CH3CH* → CH2CH* + H* on Ir(111); RPBE//rev-vdW-DF2; barrier height from the adsorbed reactant to the transition state 0.46 eV